Relaxed structures from a DFT study of Ni on Si's site at the perfect 60° dislocation in Si (Fd-3m)

They can include metastable forms and reference structures, such as a clean host or a free molecule. Learned potentials proposed many of the starting structures, and made any amorphous part.

The defect in the dipole's cell (NiSi575, charge +2), relaxed in r2SCAN:
576
Lattice="18.2425 -18.9558 -1.0481 21.6862 18.9558 0.6063 0 0 15.3992" pbc="T T T"
Si 23.799 -0.428 -0.15
Si 17.627 -2.759 -0.065
Si 25.932 0.406 -0.132
Si 19.808 -16.2 -0.002
Si 15.414 -15.434 0.026
Si 22.095 -15.4 0.014
Si 20.044 -6.726 0.046
Si 22.257 -5.933 0.05
Si 15.473 -3.595 -0.002
Si 22.1 -3.57 -0.03
Si 24.309 -2.755 -0.001
Si 15.616 -13.085 0.116
Si 22.268 -13.031 0.065
Si 17.826 -12.257 0.075
Si 24.544 -12.267 0.108
Si 17.882 -9.895 0.096
Si 24.593 -9.872 0.107
Si 20.094 -9.091 0.075
Si 13.495 -6.834 0.135
Si 26.845 -6.644 0.127
Si 15.639 -5.949 0.076
Si 11.296 -3.171 0.134
Si 13.531 -9.154 0.161
Si 26.85 -9.071 0.169
Si 29.097 -5.753 0.194
Si 29.098 -3.297 0.157
Si 11.33 -9.888 0.33
Si 31.531 -2.622 0.348
Si 10.892 -0.922 0.325
Si 32.191 -0.304 0.43
Si 9.127 -6.144 0.467
Si 38.783 -0.425 0.503
Si 34.468 0.402 0.499
Si 6.913 -6.795 0.591
Si 9.144 -3.858 0.585
Si 34.857 2.746 0.667
Si 4.995 -2.741 0.751
Si 30.737 3.83 0.872
Si 33.006 6.762 0.863
Si 5.432 -0.405 0.963
Si 7.707 0.318 1.034
Si 1.134 0.41 0.964
Si 30.79 6.115 0.986
Si 8.397 2.626 1.131
Si 28.6 9.853 1.117
Si 29.044 0.854 1.345
Si 10.845 3.296 1.343
Si 10.842 5.748 1.298
Si 26.484 6.716 1.261
Si 13.088 9.062 1.319
Si 26.422 9.06 1.265
Si 24.307 13.063 1.338
Si 28.612 3.104 1.426
Si 17.683 5.912 1.439
Si 24.31 5.918 1.398
Si 13.098 6.636 1.365
Si 19.897 6.705 1.436
Si 19.841 9.071 1.402
Si 15.345 9.862 1.377
Si 22.054 9.873 1.374
Si 22.1 12.235 1.392
Si 15.39 12.258 1.372
Si 17.664 13.02 1.41
Si 24.464 15.417 1.415
Si 15.632 2.73 1.501
Si 17.846 3.546 1.524
Si 24.477 3.571 1.511
Si 17.829 15.39 1.457
Si 20.114 16.186 1.468
Si 22.322 2.738 1.561
Si 13.977 -0.449 1.671
Si 20.53 -0.416 1.742
Si 16.119 0.392 1.667
Si 27.146 -0.331 1.827
Si 22.707 0.394 1.761
Si 16.478 -16.235 1.934
Si 18.725 -15.403 1.924
Si 18.751 -3.568 1.878
Si 14.376 -2.8 1.915
Si 20.94 -2.764 1.873
Si 18.917 -13.042 1.99
Si 21.158 -12.241 1.989
Si 21.214 -9.872 2.001
Si 16.791 -9.099 2.026
Si 23.453 -9.085 2.022
Si 16.735 -6.744 2.003
Si 23.415 -6.706 1.987
Si 18.921 -5.93 1.962
Si 25.65 -5.894 2.03
Si 12.36 -3.902 2.041
Si 25.535 -3.514 1.957
Si 27.777 -2.632 2.026
Si 14.567 -12.263 2.051
Si 14.607 -9.926 2.083
Si 27.974 -9.918 2.113
Si 30.229 -6.618 2.141
Si 12.435 -6.184 2.111
Si 32.519 -5.877 2.243
Si 10.234 -9.16 2.291
Si 32.638 -3.489 2.278
Si 34.983 -2.759 2.34
Si 31.204 0.684 2.313
Si 10.229 -6.861 2.357
Si 35.48 -0.425 2.422
Si 37.749 0.379 2.441
Si 5.868 -5.966 2.536
Si 8.129 -2.946 2.542
Si 5.943 -3.639 2.644
Si 33.939 3.615 2.646
Si 31.739 2.932 2.724
Si 10.847 -0.886 2.771
Si 34.048 5.943 2.758
Si 2.183 -0.396 2.891
Si 4.47 0.41 2.928
Si 8.567 -0.662 2.954
Si 4.944 2.748 2.989
Si 29.709 6.83 2.958
Si 29.695 9.131 3.024
Si 7.293 3.471 3.056
Si 7.417 5.861 3.091
Si 27.544 6.046 3.234
Si 9.708 6.603 3.199
Si 11.964 9.904 3.225
Si 25.327 9.896 3.187
Si 25.355 12.233 3.237
Si 12.156 2.631 3.325
Si 14.291 5.88 3.311
Si 23.204 6.72 3.32
Si 16.485 9.071 3.312
Si 23.144 9.074 3.291
Si 18.725 9.856 3.326
Si 18.774 12.227 3.333
Si 21.015 13.026 3.326
Si 14.408 3.498 3.393
Si 27.625 3.732 3.416
Si 21.016 5.912 3.368
Si 16.528 6.69 3.352
Si 21.191 15.389 3.385
Si 23.434 16.219 3.364
Si 12.694 0.313 3.501
Si 19 2.749 3.476
Si 25.548 2.783 3.467
Si 21.188 3.552 3.465
Si 17.219 -0.419 3.637
Si 19.386 0.399 3.638
Si 23.904 -0.4 3.714
Si 26.066 0.472 3.738
Si 19.796 -16.198 3.845
Si 15.483 -3.597 3.844
Si 22.104 -3.558 3.821
Si 11.221 -2.987 3.847
Si 17.635 -2.763 3.793
Si 15.454 -15.436 3.882
Si 22.084 -15.395 3.861
Si 22.264 -13.029 3.914
Si 17.833 -12.255 3.924
Si 17.885 -9.892 3.946
Si 20.098 -9.087 3.924
Si 20.047 -6.721 3.893
Si 15.641 -5.953 3.932
Si 22.262 -5.926 3.899
Si 24.321 -2.747 3.852
Si 15.623 -13.08 3.958
Si 24.54 -12.267 3.956
Si 24.589 -9.875 3.956
Si 13.542 -9.18 4.04
Si 26.847 -9.078 4.02
Si 13.511 -6.869 4.04
Si 26.838 -6.655 3.977
Si 29.09 -5.769 4.041
Si 29.079 -3.322 3.999
Si 11.336 -9.904 4.184
Si 31.507 -2.653 4.194
Si 32.084 -0.326 4.237
Si 9.139 -6.088 4.306
Si 34.412 0.4 4.331
Si 6.925 -6.751 4.436
Si 9.139 -3.791 4.411
Si 38.792 -0.428 4.357
Si 34.917 2.729 4.536
Si 5.017 -2.742 4.612
Si 30.795 3.782 4.727
Si 33.011 6.744 4.716
Si 1.12 0.414 4.808
Si 30.798 6.08 4.841
Si 5.529 -0.416 4.851
Si 7.874 0.297 4.969
Si 8.429 2.632 4.99
Si 28.6 9.898 4.967
Si 26.421 6.868 5.114
Si 26.394 9.175 5.117
Si 10.859 3.304 5.201
Si 10.848 5.753 5.152
Si 24.298 5.94 5.25
Si 13.102 6.639 5.216
Si 13.091 9.063 5.17
Si 15.348 9.861 5.228
Si 22.057 9.872 5.225
Si 22.102 12.236 5.243
Si 15.393 12.254 5.224
Si 24.315 13.051 5.188
Si 28.726 2.973 5.329
Si 17.683 5.91 5.293
Si 19.899 6.703 5.292
Si 19.843 9.07 5.254
Si 17.667 13.016 5.26
Si 17.834 15.384 5.308
Si 24.479 15.411 5.271
Si 20.116 16.184 5.317
Si 15.627 2.732 5.355
Si 22.303 2.751 5.414
Si 17.85 3.543 5.387
Si 24.449 3.585 5.373
Si 13.846 -0.492 5.497
Si 16.016 0.382 5.506
Si 20.545 -0.413 5.576
Si 22.71 0.407 5.581
Si 18.757 -3.568 5.733
Si 20.944 -2.761 5.725
Si 27.237 -0.33 5.714
Si 16.487 -16.236 5.801
Si 18.732 -15.406 5.786
Si 18.917 -13.044 5.844
Si 21.158 -12.242 5.842
Si 23.415 -6.706 5.839
Si 18.931 -5.928 5.814
Si 12.29 -3.73 5.804
Si 25.539 -3.512 5.809
Si 14.38 -2.801 5.755
Si 14.591 -12.273 5.906
Si 14.629 -9.946 5.944
Si 21.213 -9.872 5.853
Si 16.801 -9.094 5.878
Si 23.453 -9.086 5.873
Si 16.746 -6.738 5.855
Si 12.39 -6.054 5.926
Si 25.65 -5.894 5.882
Si 27.787 -2.646 5.876
Si 27.974 -9.916 5.965
Si 30.229 -6.617 5.993
Si 10.242 -9.136 6.128
Si 32.519 -5.877 6.093
Si 32.64 -3.489 6.127
Si 10.224 -6.835 6.196
Si 34.985 -2.762 6.187
Si 31.366 0.647 6.228
Si 35.464 -0.425 6.253
Si 37.744 0.38 6.283
Si 5.883 -5.945 6.392
Si 8.191 -2.939 6.416
Si 29.088 0.878 6.41
Si 5.987 -3.618 6.508
Si 34.002 3.626 6.505
Si 31.822 2.934 6.581
Si 34.072 5.952 6.611
Si 2.159 -0.397 6.723
Si 4.428 0.418 6.739
Si 4.938 2.751 6.829
Si 29.712 6.859 6.787
Si 8.769 -0.714 6.911
Si 7.29 3.483 6.896
Si 7.415 5.869 6.937
Si 29.703 9.157 6.858
Si 27.508 6.185 7.032
Si 9.707 6.607 7.048
Si 27.581 3.906 7.108
Si 23.148 9.083 7.149
Si 11.964 9.905 7.076
Si 25.327 9.923 7.074
Si 25.364 12.257 7.107
Si 12.156 2.603 7.183
Si 14.401 3.49 7.246
Si 14.288 5.875 7.164
Si 21.025 5.915 7.227
Si 16.525 6.689 7.203
Si 23.21 6.727 7.182
Si 16.484 9.07 7.163
Si 18.724 9.856 7.178
Si 18.773 12.226 7.186
Si 21.013 13.025 7.176
Si 21.184 15.387 7.235
Si 23.423 16.216 7.207
Si 19.027 2.754 7.341
Si 25.578 2.795 7.295
Si 21.224 3.557 7.345
Si 12.757 0.29 7.425
Si 17.226 -0.41 7.455
Si 23.827 -0.4 7.543
Si 19.407 0.403 7.474
Si 25.967 0.442 7.546
Si 17.631 -2.753 7.638
Si 19.806 -16.203 7.703
Si 22.094 -15.402 7.717
Si 20.048 -6.72 7.748
Si 15.477 -3.589 7.7
Si 22.107 -3.557 7.672
Si 24.318 -2.738 7.698
Si 15.456 -15.437 7.753
Si 15.627 -13.084 7.821
Si 22.267 -13.033 7.767
Si 17.834 -12.253 7.778
Si 24.543 -12.269 7.81
Si 17.886 -9.891 7.799
Si 24.592 -9.874 7.809
Si 20.098 -9.085 7.777
Si 13.502 -6.825 7.834
Si 26.843 -6.648 7.828
Si 15.645 -5.943 7.777
Si 22.262 -5.924 7.751
Si 11.3 -3.163 7.834
Si 13.543 -9.143 7.86
Si 26.849 -9.074 7.871
Si 29.096 -5.76 7.894
Si 29.096 -3.307 7.852
Si 11.344 -9.872 8.025
Si 31.535 -2.639 8.049
Si 10.892 -0.915 8.025
Si 32.218 -0.332 8.15
Si 9.132 -6.129 8.168
Si 38.781 -0.425 8.215
Si 34.489 0.392 8.212
Si 6.915 -6.766 8.29
Si 9.147 -3.847 8.285
Si 34.92 2.728 8.415
Si 4.995 -2.74 8.451
Si 30.816 3.851 8.519
Si 33.025 6.779 8.553
Si 5.431 -0.405 8.662
Si 7.705 0.318 8.733
Si 1.133 0.407 8.67
Si 30.813 6.137 8.672
Si 8.395 2.626 8.83
Si 28.598 9.889 8.814
Si 29.039 0.938 8.851
Si 28.664 3.197 8.993
Si 10.843 3.296 9.042
Si 10.842 5.748 8.998
Si 26.446 6.84 9.003
Si 13.089 9.063 9.02
Si 26.403 9.152 8.992
Si 24.308 13.063 9.047
Si 17.685 5.915 9.142
Si 24.317 5.937 9.109
Si 13.097 6.637 9.065
Si 19.899 6.708 9.143
Si 19.842 9.073 9.105
Si 15.347 9.862 9.079
Si 22.055 9.876 9.079
Si 22.1 12.237 9.094
Si 15.391 12.257 9.077
Si 17.666 13.02 9.113
Si 24.464 15.417 9.119
Si 15.633 2.732 9.204
Si 17.846 3.549 9.232
Si 17.83 15.389 9.164
Si 20.116 16.186 9.172
Si 22.393 2.762 9.293
Si 24.571 3.594 9.261
Si 13.978 -0.445 9.373
Si 20.557 -0.402 9.445
Si 16.119 0.395 9.37
Si 27.2 -0.284 9.49
Si 22.741 0.413 9.466
Si 18.734 -15.403 9.638
Si 18.76 -3.56 9.58
Si 14.379 -2.794 9.617
Si 20.95 -2.752 9.576
Si 16.491 -16.238 9.664
Si 18.92 -13.041 9.695
Si 21.161 -12.237 9.691
Si 21.218 -9.867 9.702
Si 16.792 -9.096 9.728
Si 23.457 -9.077 9.723
Si 16.739 -6.74 9.705
Si 23.423 -6.695 9.688
Si 18.925 -5.923 9.664
Si 25.658 -5.878 9.729
Si 12.364 -3.894 9.741
Si 25.552 -3.491 9.654
Si 27.793 -2.601 9.714
Si 14.568 -12.262 9.751
Si 14.607 -9.924 9.784
Si 27.974 -9.918 9.815
Si 30.228 -6.616 9.845
Si 12.443 -6.174 9.81
Si 32.517 -5.876 9.949
Si 10.248 -9.137 9.984
Si 32.633 -3.487 9.988
Si 34.979 -2.759 10.047
Si 31.156 0.721 9.956
Si 10.238 -6.843 10.056
Si 5.868 -5.96 10.242
Si 8.13 -2.943 10.243
Si 35.464 -0.424 10.15
Si 37.741 0.379 10.156
Si 5.943 -3.634 10.348
Si 31.708 2.954 10.417
Si 33.921 3.619 10.352
Si 10.845 -0.885 10.471
Si 34.048 5.944 10.451
Si 2.185 -0.397 10.595
Si 4.472 0.408 10.631
Si 29.731 6.895 10.631
Si 8.567 -0.66 10.654
Si 4.945 2.746 10.69
Si 29.71 9.182 10.711
Si 7.294 3.47 10.757
Si 7.418 5.861 10.792
Si 27.577 6.107 10.897
Si 9.708 6.603 10.899
Si 11.963 9.906 10.927
Si 25.323 9.916 10.929
Si 12.152 2.631 11.023
Si 14.29 5.88 11.011
Si 23.209 6.722 11.031
Si 16.485 9.072 11.014
Si 23.145 9.077 10.998
Si 18.725 9.858 11.029
Si 18.775 12.227 11.036
Si 25.353 12.248 10.96
Si 21.016 13.027 11.029
Si 14.403 3.498 11.091
Si 27.923 3.827 11.091
Si 21.022 5.914 11.074
Si 16.526 6.692 11.052
Si 21.192 15.389 11.088
Si 23.435 16.219 11.069
Si 12.692 0.313 11.201
Si 19.015 2.749 11.176
Si 25.781 2.854 11.221
Si 21.207 3.555 11.17
Si 17.225 -0.419 11.335
Si 19.393 0.4 11.336
Si 23.965 -0.36 11.41
Si 26.144 0.523 11.432
Si 15.482 -3.602 11.544
Si 22.126 -3.537 11.521
Si 11.22 -2.986 11.547
Si 17.634 -2.765 11.493
Si 19.806 -16.197 11.553
Si 15.424 -15.434 11.592
Si 22.091 -15.393 11.565
Si 22.267 -13.027 11.615
Si 17.829 -12.253 11.625
Si 17.887 -9.889 11.647
Si 20.101 -9.08 11.625
Si 20.056 -6.711 11.593
Si 15.635 -5.96 11.632
Si 22.272 -5.909 11.598
Si 24.347 -2.715 11.55
Si 15.616 -13.079 11.661
Si 24.542 -12.263 11.656
Si 24.592 -9.87 11.656
Si 13.524 -9.196 11.739
Si 26.849 -9.071 11.719
Si 13.504 -6.881 11.739
Si 26.841 -6.646 11.677
Si 29.088 -5.756 11.742
Si 29.081 -3.303 11.696
Si 11.313 -9.928 11.877
Si 31.491 -2.627 11.893
Si 31.979 -0.275 11.933
Si 9.139 -6.089 12.008
Si 34.345 0.415 12.037
Si 6.925 -6.753 12.14
Si 9.138 -3.793 12.113
Si 38.794 -0.43 12.062
Si 5.019 -2.743 12.317
Si 34.87 2.742 12.254
Si 30.49 3.749 12.301
Si 32.979 6.711 12.403
Si 1.122 0.416 12.511
Si 30.756 6.046 12.504
Si 5.533 -0.418 12.553
Si 7.876 0.297 12.671
Si 8.43 2.632 12.691
Si 28.605 9.896 12.669
Si 26.466 6.812 12.834
Si 26.414 9.133 12.832
Ni 28.608 2.752 12.944
Si 10.858 3.303 12.901
Si 10.848 5.753 12.852
Si 13.1 6.639 12.915
Si 13.089 9.064 12.87
Si 15.346 9.861 12.929
Si 22.055 9.873 12.928
Si 22.102 12.236 12.946
Si 15.392 12.255 12.927
Si 24.314 13.058 12.904
Si 15.621 2.728 13.049
Si 17.681 5.908 12.991
Si 24.32 5.933 12.952
Si 19.897 6.703 12.991
Si 19.842 9.07 12.955
Si 17.666 13.015 12.962
Si 17.832 15.383 13.011
Si 24.479 15.415 12.98
Si 20.115 16.183 13.019
Si 22.352 2.753 13.099
Si 17.842 3.54 13.076
Si 24.515 3.582 13.066
Si 13.844 -0.497 13.195
Si 16.014 0.379 13.202
Si 20.559 -0.411 13.268
Si 22.729 0.407 13.272
Si 18.761 -3.568 13.43
Si 20.948 -2.76 13.422
Si 27.267 -0.249 13.444
Si 16.48 -16.233 13.497
Si 18.728 -15.403 13.483
Si 18.917 -13.041 13.543
Si 21.16 -12.238 13.541
Si 23.426 -6.691 13.537
Si 18.93 -5.929 13.513
Si 12.285 -3.739 13.503
Si 25.564 -3.475 13.51
Si 14.374 -2.807 13.453
Si 14.573 -12.275 13.604
Si 14.619 -9.949 13.642
Si 21.218 -9.866 13.551
Si 16.794 -9.097 13.576
Si 23.459 -9.075 13.572
Si 16.745 -6.741 13.553
Si 12.382 -6.066 13.625
Si 25.664 -5.869 13.581
Si 27.819 -2.588 13.582
Si 27.975 -9.914 13.663
Si 30.227 -6.611 13.691
Si 10.23 -9.159 13.827
Si 32.516 -5.867 13.79
Si 32.631 -3.473 13.822
Si 10.216 -6.854 13.894
Si 34.978 -2.755 13.884
Si 35.44 -0.415 13.94
Si 31.269 0.719 13.944
Si 37.73 0.383 13.977
Si 5.885 -5.955 14.098
Si 8.19 -2.943 14.118
Si 5.987 -3.626 14.212
Si 31.612 3.01 14.218
Si 33.86 3.647 14.175
Si 34.047 5.957 14.308
Si 2.164 -0.394 14.423
Si 4.432 0.42 14.439
Si 29.006 1.024 14.355
Si 4.944 2.752 14.53
Si 29.708 6.817 14.476
Si 8.768 -0.717 14.612
Si 7.294 3.485 14.597
Si 7.417 5.871 14.636
Si 29.693 9.121 14.556
Si 27.571 5.956 14.689
Si 9.708 6.609 14.747
Si 27.706 3.608 14.77
Si 23.151 9.077 14.846
Si 11.964 9.909 14.775
Si 25.339 9.895 14.775
Si 25.37 12.237 14.81
Si 12.155 2.599 14.882
Si 14.4 3.487 14.943
Si 14.286 5.872 14.862
Si 21.026 5.911 14.921
Si 16.522 6.686 14.901
Si 23.214 6.722 14.874
Si 16.482 9.067 14.862
Si 18.721 9.855 14.877
Si 18.772 12.224 14.885
Si 21.011 13.024 14.876
Si 21.184 15.386 14.934
Si 23.421 16.222 14.909
Si 19.016 2.748 15.02
Si 25.581 2.751 15.006
Si 21.21 3.55 15.01
Si 17.223 -0.415 15.149
Si 12.755 0.286 15.123
Si 19.404 0.398 15.163
